Computed values

Crystal; Space group; System; Method; Remark; E_form [eV]
cubic Mn2TaSi; Fm-3m, #225; Vac_Ta^{0} defect, 32-atom host supercell, chemical potentials taken from the elemental phases; MACE-MPA-0 (machine-learned potential); -; 2.83
trigonal In3PAs2; P3m1, #156; Vac_As^{0} defect (site 1 of 4), 48-atom host supercell, chemical potentials taken from the elemental phases; r2SCAN meta-GGA; -; 2.75
tetragonal AuCaBa2; P4/mmm, #123; Vac_Au^{0} defect, 32-atom host supercell, chemical potentials taken from the elemental phases; DFT (PBEsol); -; 1.49
hexagonal NbTiGe; P-62m, #189; Vac_Ge^{0} defect (6-fold site), 27-atom host supercell, chemical potentials taken from the elemental phases; SOGGA; doubtful: it includes the strain energy of another functional's geometry; 2.85
Ta2WAl; P4/mmm; neutral Ta-on-Al antisite, 32-atom cell, from the pure elements; DFT-LDA; doubtful: it includes the strain energy of another functional's geometry; 0.29
trigonal PtZrSe2Te2; P-3m1, #164; H_i^{0} defect, 24-atom host supercell, chemical potentials taken from the elemental phases; mBEEF; doubtful: it includes the strain energy of another functional's geometry; 1.03
HfZrGe2O8; Pm; neutral O vacancy (site 6 of 8), 24-atom cell, from the pure elements; HSE06 hybrid DFT; doubtful: it includes the strain energy of another functional's geometry; 4.72
tetragonal InKTe2; I4/mcm, #140; Te_i^{0} defect, 32-atom host supercell, chemical potentials taken from the elemental phases; PBEsol+D3(BJ); doubtful: it includes the strain energy of another functional's geometry; 0.91